We ran DFT (LDA) on the (11-20) surface of IrB3 in P-6m2 (4.4 Å film) and found that its work function is 5.60 eV.

We ran DFT-r2SCAN on a (001)-oriented film of Au2Ga5 (thickness ≈ 10 Å, indices referred to the ordered cell) and found that its work function is 4.27 eV.

When the (001) surface of PtCu in I41/amd (20.9 Å film) is calculated with r2SCAN+SOC, the work function is 5.33 eV.

When RhNi3(100) in I4/mmm (7.1 Å thick film) is calculated with optB86b-vdW, the work function is 5.18 eV.

When ScMoC2(11-20) in P6_3/mmc (7.8 Å thick film) is calculated with r2SCAN+rVV10, the work function is 3.74 eV.

We ran WC on Ni2GaSi(110) in P4/mmm (3.9 Å thick film) and found that its work function is 4.80 eV.

When PtSbSe(11-20) in P3m1 (15.5 Å thick film) is calculated with DFT-r2SCAN, the work function is 5.04 eV.

We ran DFT-PBEsol on a (001)-oriented film of VP4 (vanadium tetraphosphide) (around 8 Å in thickness) and found that its work function is 5.09 eV.

When the (100) surface of BaGa in I4/mmm (14.6 Å film) is calculated with DFT-r2SCAN, the work function is 3.13 eV.

We ran DFT-PBEsol on a (001)-oriented film of Ir2Rh (about 11 Å thick, with silver in place of the outermost rhodium) and found that its work function is 5.23 eV.

We ran HISS on BaNi3(11-20) in R-3m (4.1 Å thick film) (remark: doubtful) and found that its work function is 2.78 eV.

We ran DFT-HSE06 on WPt3(0001) in P6_3/mmc (9.2 Å thick film) and found that its work function is 5.52 eV.

We ran BEEF-vdW on AuCu3Al2(001) in I4_1/amd (17.2 Å thick film) and found that its work function is 4.71 eV.

We ran BLYP on Au2CuZn4(0001) in R-3m (20.4 Å thick film) (remark: doubtful) and found that its work function is 3.97 eV.

We ran r2SCAN+SOC on Ta2VC2(11-20) in R-3m (9.2 Å thick film) and found that its work function is 3.58 eV.

We ran DFT-HSE06 on CaNi4Sn2(101) in I4/mcm (5.4 Å thick film) and found that its work function is 3.79 eV.

Experiment gives Mo2C (phase not stated) a work function of 4.74 eV. When the (11-20) facet of Mo2C (dimolybdenum carbide) in R-3m (7.4 Å thick film) is calculated with DFT (LDA), the work function is 4.07 eV.

We ran r2SCAN+SOC on SiSn(001) in I2_13 (10.7 Å thick hydrogen-passivated film) and found that its work function is 4.27 eV.

When RhCo2Pt(100) in I-4m2 (7.4 Å thick film) is calculated with DFT-HSE06, the work function is 4.52 eV.

We ran r2SCAN+SOC on HfIn2(010) in Cmmm (6.7 Å thick film) and found that its work function is 4.04 eV.

When SrMoNiP2(100) in I-4m2 (3.9 Å thick film) is calculated with TM, the work function is 4.02 eV.

We ran BLYP on LaRuNAs(100) in P4/nmm (4.0 Å thick film) and found that its work function is 2.54 eV.

We ran DFT-HSE06 on Br substituting for Se (next to 1 Nb and 2 Se) in a sheet of NbSe5 (1 in 30) and found that its work function is 4.38 eV.

We ran r2SCAN+SOC on YPd2Sb(11-20) in P6_3/mmc (11.3 Å thick film) and found that its work function is 4.07 eV.